Computed values

Formula & Symmetry & Theory & Width of hyperbolic range [eV] & Mean interband ε2 from 800 to 2500 nm \\
\hline
Sc5Pd2As & I4/mcm & r2SCAN & 0.00 & 41 \\